Task: estimate the DFT (r2SCAN) result for an O atom (bonded to 2 In and 1 Ga; 3.63 Å from the defect) at an O vacancy holding one H (charge +1; as H on metal; the missing O was bonded to 2 In and 2 Ga; nearest metals Ga at 1.8 Å, In at 2.1 Å, Ga at 2.3 Å, In at 2.5 Å and In at 3.6 Å) in amorphous phase of InGaZnO4 (270 K/ps quench) (remark: not checked against measurements; a learned potential made the glass; without the cell's charged background, about 0.2 eV higher per unit of positive charge; with the core hole its sign may differ).
Answer: initial-state O 1s core-level binding energy shift relative to the O average in the defect-free film 0.00 eV and initial-state contribution to the O 1s binding energy shift, referenced to the same atom with no defect present 0.11 eV